Simulation summary

According to HSE06 hybrid DFT, a neutral phosphorus vacancy defect (Vac_{P}) (4-fold site) in Y2MnNi4P3 (P-4m2, tetragonal) (40-atom host supercell, chemical potentials taken from the elemental phases) (remark: doubtful: it includes the strain energy of another functional's geometry) has a formation energy of 3.72 eV.

At the r2SCAN meta-GGA level, a neutral polonium vacancy defect (Vac_{Po}) in Rb2PoBr6 (I4/m, tetragonal) (36-atom simulation cell) shows a mean outward shift of the defect site's first shell of neighbours of -0.285 Å and a largest shift of a host atom of 0.649 Å.

At the HISS level, a neutral carbon vacancy defect (Vac_{C}) in Nb3CN2 (P-6m2, hexagonal) (48-atom simulation cell) shows a density of states within about 0.4 eV of the Fermi level of 0.291 states/eV per atom.

According to r2SCAN meta-GGA, Ag8As(100) surface (I4/mmm, tetragonal) (film 17.3 angstroms in thickness) has a work function of 4.09 eV.